DFT results

With r2SCAN, we obtain for Eu(CH$_{3}$ON)$_{2}$(HCO$_{2}$)$_{3}$ [#5] (remark: without LO-TO splitting) a top optical phonon of 3544 cm-1.